r²SCAN+rVV10 gives tungsten sulfoselenide in P$\bar{3}$m1 a formation energy of -0.8 eV/atom.

r²SCAN predicts that the yttrium gallium carbide YGaC$_{3}$ in P6/mmm has a volume of 13 Å³/atom.

r²SCAN+D4 predicts that IrTe$_{6}$Cl$_{3}$ in R$\bar{3}$c has a calculated band gap of 1.3 eV.

r²SCAN+rVV10 predicts that Lu(BrO3)(OH)2 in P1 has a formation energy of -1.4 eV/atom.